First-principles data

PBE+D3(BJ) predicts that LiGaF4 in No. 166 (remark: doubtful) has a directional harmonic mean hole mass ⟨1/mh*⟩⁻¹ of 2.946 m_0. mBJ predicts that SnSiO4 in No. 5 ((010) plane strained biaxially by +1.2%) has a directional harmonic mean hole mass ⟨1/mh*⟩⁻¹ of 2.857 m_0.